At the r2SCAN+rVV10 level, the (100) surface of perovskite CoNaF3 (film thickness 11.2 Å) (remark: not the ground state) shows a magnetic moment of 0.60 μB/atom. At the r2SCAN+SOC level, the (110) surface of CoRuZrHf (F-43m, cubic) (film thickness 4.5 Å) shows a magnetic moment of 0.06 μB/atom. At the DFT (r2SCAN) level, Fe6Nb7 mu phase shows a magnetic moment of 0.96 μB/atom. According to DFT (LDA), the (110) surface of Rh5Fe4Mg (P4/mmm, tetragonal) (film thickness 4.2 Å) has a magnetic moment of 1.65 μB/atom. According to r2SCAN+rVV10, a 2D sheet of CdV2Cl6 (C2/m, monoclinic) (1-layer) (remark: not the ground state) has a magnetic moment of 0.67 μB/atom. At the DFT (PBEsol) level, LaMnO3 (R-3c) shows a magnetic moment of 0.73 μB/atom. At the DFT (PBEsol) level, Au2CuNi8 (C2/m, monoclinic) shows a magnetic moment of 0.37 μB/atom. According to TM, AlIrCo4 (F-43m) has a magnetic moment of 1.17 μB/atom.